PBEsol+DMFT run on Mn3Ga2Al (Cmmm), neutral Mn vacancy (next to 2 Al, 6 Ga and 4 Mn), 36-atom cell finished: largest paramagnetic-state d-shell local moment at long times = 2.970 μB, highest instantaneous on-site magnetic moment of the d electrons = 3.254 μB
PBEsol+DMFT run on (010)-oriented diiron carbide surface (Pbcm, No. 57), 7.3 Å film finished: largest paramagnetic-state d-shell local moment at long times = 2.534 μB, highest instantaneous on-site magnetic moment of the d electrons = 2.774 μB
PBEsol+DMFT run on MnIr5Sn6 (P321, No. 150), far pair finished: largest paramagnetic-state d-shell local moment at long times = 3.416 μB, highest instantaneous on-site magnetic moment of the d electrons = 3.574 μB
PBEsol+DMFT run on MnAu4Al2 (I4/mmm, No. 139) finished: largest paramagnetic-state d-shell local moment at long times = 3.409 μB, highest instantaneous on-site magnetic moment of the d electrons = 3.572 μB